{"formula": "Ti4Ta2C5", "sg": "C2/m", "case": "(131) surface", "xc": "r2SCAN", "r2SCAN molecular adsorption energy of H2O [eV]": -0.79}
{"formula": "orthorhombic Sn3S(0 1 0)", "sg": "#25", "xc": "r2SCAN", "r2SCAN molecular adsorption energy of H2O [eV]": -0.29}
{"formula": "Nb3Ni2Si", "sg": "Fd-3m", "case": "(111) surface", "xc": "r2SCAN", "r2SCAN molecular adsorption energy of H2O [eV]": -1.08}
{"formula": "cubic CuSn4S8(1 0 0)", "sg": "#216", "xc": "r2SCAN", "r2SCAN molecular adsorption energy of H2O [eV]": -0.60}